crystal, space group, functional, result
GaHf2Pd9, P4/mmm, DFT (r2SCAN), N(EF) with SOC 0.22 per eV per atom
PdPt2Zr, P4/mmm, DFT (r2SCAN), N(EF) with SOC 0.12 per eV per atom
AsCHfTi, P-3m1, DFT (r2SCAN), N(EF) with SOC 0.60 per eV per atom
Rh7Sn3, C2/m, DFT (r2SCAN), N(EF) with SOC 0.57 per eV per atom
Ba4BrPt2, R-3m, r2SCAN+rVV10, N(EF) with SOC 0.46 per eV per atom
Ga2Ir7Sr3, R-3m, DFT (r2SCAN), N(EF) with SOC 0.50 per eV per atom
Pd13Te2, P-1, DFT (r2SCAN), N(EF) with SOC 0.67 per eV per atom
C3Hf4Sb3Ti2, C2/c, DFT (r2SCAN), N(EF) with SOC 0.49 per eV per atom
Ca4ScSn3, I4/mcm, DFT (r2SCAN), N(EF) with SOC 0.19 per eV per atom
Nb3ReW, Cmcm, DFT (r2SCAN), N(EF) with SOC 0.54 per eV per atom
Ag3Au4Pd2, C2/m, DFT (r2SCAN), N(EF) with SOC 0.29 per eV per atom
AuGa2Mg5, Pbam, DFT (r2SCAN), N(EF) with SOC 0.31 per eV per atom
InPtZn, P-62m, DFT (r2SCAN), N(EF) with SOC 0.27 per eV per atom
As3GeHf4, P-3m1, DFT (r2SCAN), N(EF) with SOC 0.33 per eV per atom
Ag2AuMg, P4/mmm, DFT (r2SCAN), N(EF) with SOC 0.28 per eV per atom
EuNaTl2, Fm-3m, DFT (r2SCAN), N(EF) with SOC 0.66 per eV per atom
Cs2LiTlBi2, Ibam, r2SCAN+rVV10, N(EF) with SOC 0.26 per eV per atom
BaAu4Al8Si, P4mm, DFT (r2SCAN), N(EF) with SOC 0.25 per eV per atom
Nb2PtSn, P4/mmm, DFT (r2SCAN), N(EF) with SOC 0.67 per eV per atom
Ba2CaPt2, Immm, DFT (r2SCAN), N(EF) with SOC 0.48 per eV per atom
Co3CrIr12, P4/mmm, DFT (r2SCAN), N(EF) with SOC 0.93 per eV per atom; spin-orbit-corrected cohesive energy E_coh 5.91 eV atom⁻¹
Hf4AlN2, Cmcm, DFT (r2SCAN), N(EF) with SOC 0.33 per eV per atom; spin-orbit-corrected cohesive energy E_coh 6.55 eV atom⁻¹
AuLa2Sn, P21/m, DFT (r2SCAN), N(EF) with SOC 0.92 per eV per atom
AlCaGa2Pt4, R-3m, DFT (r2SCAN), N(EF) with SOC 0.37 per eV per atom